## hexagonal cobalt metal (Co) (P63/mmc, no. 194), cleavage along a (0001) plane doped with Pt at Co sites, 4.78 Pt per nm² or 1 per 4 primitive cells of the plane, neutral cell, cut between atomic planes 1.98 Å apart
r2SCAN on rescaled PBEsol geometries results
remark: the same calculation in PBEsol missed its lab check
change in the relaxed work of separation per Pt atom (its segregation energy from the crystal to the new surface, negative if it embrittles): -0.59 eV
relative change in the relaxed work of separation (from the pure crystal's): -10.2 %